Computed values

1. AlY (110) in Pm-3m, #221, 12.6 Å slab: DFT (LDA) (remark: doubtful: it includes the strain energy of another functional's geometry) γ_surf 1.3 J/m²
2. La2Rh3CuGa4 in P-4m2, Sn substituting for Ga (site 2 of 3), 1 in 16: SOGGA mean density of states in a window of roughly ±0.4 eV centred on EF 0.689 states/eV per atom
3. SnSi3 in Pmmn, (100) surface, 8.1 Å film, hydrogen-capped: DFT-PBEsol electron affinity χ 3.5 eV
4. RbLiMoO4 (lithium rubidium molybdate) in Cc, #9, point defect Cd_Li, 1 out of 4: r²SCAN+D3(BJ)-ATM total spin magnetic moment of the cell 1 Bohr magnetons, maximum local spin moment 0.158 Bohr magnetons
5. inverse trirutile WV2O6 (100), 7.0 Å slab: DFT-HSE06 (remark: doubtful: the run may have ended in a false, metastable or unconverged electronic or spin state) maximum local spin moment 1.593 Bohr magnetons
6. Ba3AuAg3 (100) in C2/m, #12, 11.2 Å slab: DFT-HSE06 mean density of states in a window of roughly ±0.2 eV centred on EF 0.510 states/eV per atom
7. Fe4Pt4Ni in I4/mmm, #139: PBEsol+SOC total magnetic moment per atom 1.4 μB/atom
8. body-centered cubic vanadium metal (10-10), 11.1 Å slab: TM mean density of states in a window of roughly ±0.2 eV centred on EF 1.699 states/eV per atom
9. CaV3O8 (110) in C2/m, #12, 9.3 Å slab: DFT-r2SCAN ⟨dNN⟩ 1.734 Å, film thickness t from the outermost nuclear positions 7.324 Å, minimum nearest-neighbour distance 1.595 Å
10. In3GaTe3Se in Pm, #6: HSE06+D3 volume per atom 34 Å3/atom
11. Ba2Ca2MnCoN4 in Cm: DFT-PBEsol mean density of states in a window of roughly ±0.4 eV centred on EF 0.581 states/eV per atom, DOS spin polarization near EF 2.51 %, maximum local spin moment 0.762 Bohr magnetons
12. Ca4MgS5 in Immm, #71, neutral point defect Ca_i, simulation box of 30 atoms: DFT-PBEsol calculated max. energy gap near EF 2.354 eV, calculated E_LUMO − E_HOMO 0.000 eV
13. BaPdSbO6 in P312, #149: DFT-PBEsol lattice parameter a 5.253 Å, c 5.769 Å, density 5.558 g cm⁻³, ⟨dNN⟩ 2.053 Å, minimum nearest-neighbour distance 1.972 Å
14. Sc4SiPS2 in I-4m2: DFT-PBEsol mean density of states in a window of roughly ±0.2 eV centred on EF 0.238 states/eV per atom, shear modulus (VRH average) 66.48 GPa, aggregate Young's modulus Y (VRH) 163.1 GPa, elastic tensor component C11 240.3 GPa, elastic tensor component C12 30.79 GPa, elastic tensor component C13 31.01 GPa
15. Ti5Ru6Al (001) in Immm, #71, 12.9 Å slab: DFT-r2SCAN work function φ 4.6 eV
16. NpOS in P4/nmm, #129: TM (remark: doubtful: it includes the strain energy of another functional's geometry) heat of formation -2.4 eV per atom